Computed values

Mo(PF3)6(ads) on the mixed Mo–Si termination of tetragonal MoSi2(110) | rev-vdW-DF2 | longest Mo-P bond length within the adsorbate 2.38 Å | longest F-P bond length within the adsorbate 1.59 Å